- amorphous InGaZnO4, In atom (neighbours O at 2.14, 2.16, 2.31 and 2.43 Å; nearest metal Zn at 3.01 Å; 2.47 Å from the defect) with the most spin in its sphere at an O vacancy holding one H (charge 0; as H on metal; the missing O was bonded to 1 In, 1 Ga and 1 Zn; nearest metals Ga at 1.8 Å, Zn at 2.1 Å, In at 2.5 Å, Zn at 2.7 Å and Zn at 3.2 Å): HSE06 on r2SCAN geometries (remark: a learned potential made the glass; it may ionize in a larger cell; this form is never the stable one in HSE06) s-like net spin within the atom's PAW radius 0.217 electrons, p spin population ρ_p inside the atom's PAW sphere 0.055 electrons, d-orbital spin population in the atom's PAW sphere 0.007 electrons